DFT results

DFT-LDA run on ordered Mg0.5Zn0.5GeO3 (R3) (remark: doubtful) finished: hole effective mass (harmonic mean over directions) = 2.946 m_e
PBE+D3(BJ) run on Hf2ZrS4Se2 (C2/m), sheet, 1 layer finished: hole effective mass (harmonic mean over directions) = 0.219 m_e
DFT-LDA run on SnPtS4 (C2/m), sheet, 1 layer finished: hole effective mass (harmonic mean over directions) = 0.475 m_e
DFT-LDA run on CdMnCl4 (C2/m), sheet, 1 layer (remark: doubtful) finished: hole effective mass (harmonic mean over directions) = 1.398 m_e